DFT results

GGA-PBEsol predicts that Ga5AlN3As3 (P3m1) has a N(E) within ~0.4 eV of E_F of 0.132 states/eV per atom.
vdW-DF2 predicts that HfTiPd2Ni2Al2 (Pmn2_1) has a N(E) within ~0.4 eV of E_F of 0.687 states/eV per atom.
r²SCAN gives Cr5NiTe8 (P2/m) (-1.5% biaxial strain parallel to (001)) a N(E) within ~0.4 eV of E_F of 0.387 states/eV per atom, a spin polarisation in the vicinity of the Fermi level of 14.82 % and a maximum site-projected spin moment of 3.472 μB.
GGA-PBEsol predicts that CoAuCu4Sn6 (P-3m1) (at 10 GPa) has a N(E) within ~0.4 eV of E_F of 0.376 states/eV per atom.
LAK gives Zr4S6SeTe (P3m1) a N(E) within ~0.4 eV of E_F of 0.230 states/eV per atom.
SCAN+rVV10 predicts that Ni2P (I4/mcm) has a N(E) within ~0.4 eV of E_F of 0.553 states/eV per atom.
r2SCAN+SOC predicts that Hf4Ta4Ti7Mn (P-43m) has a N(E) within ~0.4 eV of E_F of 1.424 states/eV per atom.
r²SCAN gives TaTiNbW4Cr (Cm) a N(E) within ~0.4 eV of E_F of 0.845 states/eV per atom.
HSE predicts that MnIr7 (I4/mmm) has a N(E) within ~0.4 eV of E_F of 0.639 states/eV per atom and a maximum site-projected spin moment of 4.097 μB.
PBEsol+SOC predicts that CaCoNiSi2 (I-4) has a N(E) within ~0.4 eV of E_F of 0.617 states/eV per atom, a maximum site-projected spin moment of 0.347 μB and a maximum on-site orbital magnetic moment (absolute value) of 0.023 μB.
LDA gives PbHf5C3Ge3 (P3m1) a N(E) within ~0.4 eV of E_F of 0.542 states/eV per atom.
GGA-PBEsol gives W2Cu5Pt7Au2 (I-42m) a N(E) within ~0.4 eV of E_F of 0.641 states/eV per atom.
GGA-PBEsol predicts that Mg3HfRh8 (P3m1) has a N(E) within ~0.4 eV of E_F of 0.727 states/eV per atom.
MS-PBEl gives Ba3Cr2O8 (R-3m) (+0.75% biaxial strain parallel to (10-10)) (remark: doubtful: the cell's symmetry or starting geometry may have kept it from a lower structure) a N(E) within ~0.4 eV of E_F of 0.398 states/eV per atom, a spin polarisation in the vicinity of the Fermi level of 100 % and a maximum site-projected spin moment of 0.943 μB.
r²SCAN gives Ta5Au7 (C2/m) (in the unit cell of V5Au7) a N(E) within ~0.4 eV of E_F of 0.632 states/eV per atom.
PBEsol+SOC gives RbFeCl3 (Pm-3m) (remark: doubtful: the average over energy may be far from the value at the Fermi level itself, and can even change the other way) a N(E) within ~0.4 eV of E_F of 0.831 states/eV per atom.